## monoclinic ZrO₂, C atom occupying an O lattice site, on the O site with 3 Zr neighbours at a mean 2.09 Å, net spin 2 μB at charge +2 and 1 μB at charge +1, in a metastable form at charge +1
HSE06 results
remark: one charge is never the lowest (negative U); the spin is unsure; such values missed their lab check
emission FWHM at 0 K for electron capture in charge state +2: 0.53 eV

## w-AlN, K atom occupying an Al lattice site, net spin 1 μB at charge -1 and 0 μB at charge -2
HSE06 results
remark: such values missed their lab check
emission FWHM at 0 K for electron capture in charge state -1: 0.53 eV

## c-Si, defect pair of Au at a substitutional site and B at a substitutional site, net spin 2 μB at charge 0 and 3 μB at charge -1
HISS results
remark: the spin is unsure; the pair isn't bound at some charges; such values missed their lab check
emission FWHM at 0 K for electron capture in charge state 0: 0.11 eV